We ran DFT (r2SCAN) on ordered InTe0.5Se0.5 (R-3m) and found that its lattice constant a is 4.283 Å and its lattice constant c is 20.92 Å. When L10 TaIr is calculated with PET-OMat-S (machine-learned potential), the bulk modulus is 261 GPa. We ran hybrid DFT (HSE06) on the (010) surface of Ca3Zn4 (Immm) (6.6 Å film) (remark: doubtful) and found that its density of states within about 0.2 eV of the Fermi level is 0.576 states/eV per atom. When an Al-on-Si substitution (Al_Si) in Pu3Si2 (P4/mbm) (1 in 12) is calculated with DFT-PBEsol, the lattice constant a is 7.361 Å, the lattice constant c is 3.994 Å, the mean distance from the doped site to its nearest neighbour is 2.448 Å and the change in volume per atom is 0.387 %. When the (001) surface of TiNb2Ge6 (C222) (20.3 Å film) is calculated with DFT-PBEsol, the density of states within about 0.2 eV of the Fermi level is 0.602 states/eV per atom. We ran DFT (LDA) on the (110) surface of NbNi2Sn (Fm-3m) (8.7 Å film) and found that its density of states within about 0.2 eV of the Fermi level is 0.599 states/eV per atom. When vanadium(III) oxyfluoride (P41212) is calculated with HISS, the calculated band gap is 3.92 eV. When K3HWOS4 (Pmn21) is calculated with DFT (r2SCAN), the calculated widest gap near the Fermi level is 2.627 eV and the calculated gap between filled and empty levels is 2.627 eV. When an ordered Sn0.2Ge0.8S0.8Te0.2(11-20) slab (R3m) (3.9 Å film) is calculated with DFT-PBEsol, the electron affinity is 3.88 eV. We ran DFT (r2SCAN) on the (110) surface of NbMo2Pt (Ama2) (4.1 Å film) and found that its mean distance to the nearest neighbour is 2.509 Å, its distance between the film's outermost nuclei is 2.585 Å and its shortest distance between two atoms is 2.425 Å. We ran HSEsol on Sr2ScO3Cl (P4/nmm) and found that its calculated band gap is 5.28 eV. We ran DFT-PBEsol on the (11-20) surface of SrMnTeO6 (P312) (10.2 Å film) and found that its ionization energy is 5.60 eV.